Simulation summary

CaYPd₄Al₂(11-20) surface (P-6m2), film 10.8 angstroms in thickness | DFT-LDA | density of states within about 0.2 eV of the Fermi level: 0.546 states/eV per atom
In₂Te(0001) surface (P-3m1), film 22.1 angstroms in thickness | MGGAC | density of states within about 0.2 eV of the Fermi level: 0.304 states/eV per atom